DFT results

Calculations on the reaction HfCl4 → HfCl3* + Cl* on amorphous HfO2 with 6.7 × 10¹⁴ F atoms/cm² (A = 1.19 nm², P = 10 Pa) with transition-state theory on rev-vdW-DF2//r2SCAN+rVV10 (remark: this method missed its lab check on sticking probabilities; a lower path may exist; an unconfirmed saddle; includes a rearrangement of the surface; one patch of a glass that a learned potential made; the product can fall back, so it assumes a further step that takes 1 s; the saddle may be that of another motion; the slab has a lower form; with estimated vibrations) yield a log10 of the site-normalised net rate (s⁻¹) at 150 °C, parallel reactions not considered of 0.1, a log10 of the site-normalised net rate (s⁻¹) at 250 °C, parallel reactions not considered of -0.9, a log10 of the site-normalised net rate (s⁻¹) at 350 °C, parallel reactions not considered of -2.9 and a log10 of the site-normalised net rate (s⁻¹) at 450 °C, parallel reactions not considered of -4.4.

Calculations on the reaction Ru(tmm)(CO)3 → C7H5O3Ru* + H* (by C-H scission, on the surface's metal atoms; Ru(tmm)(CO)3 = tricarbonyl(trimethylenemethane)ruthenium) on Cu(100), with half a layer of Cl in fourfold hollows (c(2×2)) (1.01 nm² cell) with rev-vdW-DF2//r2SCAN+rVV10 (remark: not checked against measurements) yield an adsorbed-product state energy with respect to the isolated reactants of 1.99 eV.

Calculations on H2 adsorbed on methylated amorphous SiO2 (a model of SiOCH), with 2.8 Si-CH3 and 1.4 OH per nm², carrying the product of Mo(CO)6 → Mo(CO)5* + CO (1.45 nm² cell, gas at 10 Pa) with transition-state theory on r2SCAN+rVV10 (remark: not checked against measurements; one patch of a glass that a learned potential made; the slab may have a lower form) yield a common logarithm of the fraction of sites occupied by the intact molecule at equilibrium at 250 °C, disregarding reactions of -7.4.

Calculations on the reaction Hf(NEtMe)4 → Hf(NEtMe)3* + NEtMe* (Hf(NEtMe)4 = tetrakis(ethylmethylamido)hafnium) on ruthenium (0001) with 100% of its fcc hollows filled by adsorbed H (A = 1.01 nm², P = 10 Pa) with transition-state theory on r2SCAN+rVV10 (remark: this method missed its lab check on sticking probabilities; a lower path may exist; another reaction may be faster; crowded by its periodic images; with estimated vibrations) yield a log10 of the pre-exponential factor for the reaction from the adsorbed state in s⁻¹ at 250 °C of 9.2 and a log10[k(250 °C)/s⁻¹] for the adsorbed precursor state reacting of -2.7.

With transition-state theory on optB88-vdW//r2SCAN+rVV10, we obtain for the reaction Ru(tmm)(CO)3 → Ru(tmm)(CO)2* + CO* (Ru(tmm)(CO)3 = tricarbonyl(trimethylenemethane)ruthenium) at a full inhibitor layer of butanoic acid (bound by nPrCOOH → C4H7O2* + ½ H2; 5.6 per nm²), less one molecule per cell, on pristine (100) surface of TiN (A = 1.78 nm², P = 10 Pa) (remark: not checked against measurements; a higher saddle may lie on the way; from a constrained structure, not a true saddle; its electronic state is in doubt; with estimated vibrations) an activation energy for reaction out of the adsorbed state from the Arrhenius equation at 250 °C of 2.52 eV, a log10[k(250 °C)/s⁻¹] for the adsorbed precursor state reacting of -13.0 and a log10(k_−1/s⁻¹) for the reverse step at 250 °C of -4.8.

Calculations on the reaction C8H18O3P* → C8H18O2P* + O* at a full inhibitor layer of octylphosphonic acid (bound by OctPO3H2 → PC8H18O3* + ½ H2; 5.4 per nm²) on bare W(110) (1.48 nm² cell) with r2SCAN+rVV10 (remark: this method missed its lab check on layers' densities and losses; an unconfirmed saddle; the saddle covers only part of the step) yield an activation energy barrier of 0.93 eV.